Ir self-diffusion along the coherent interface of Ir(111) with Ru(0001), matched at 1:1 surface cells, rotated by 0°, Ru strained by 0.5% and 0.5% by r2SCAN (remark: this method missed its lab check; an idealized interface) => Ir vacancy migration energy along [-101] 2.60 eV, Ir vacancy migration energy along [1-21] 2.60 eV